compound; space group; case; functional; electron work function [eV]
Au2Ag6Sb; Immm; (010) surface plane, film thickness 17.4 Å; PBEsol; 4.23